Calculated properties

[PET-OMat-S (machine-learned potential)] BaPI (Cc): G_H = 9.09 GPa, E_Hill = 24.41 GPa
[PBEsol] LaAl3C3 (P63/mmc), at 3 GPa: volume change = -1.938 %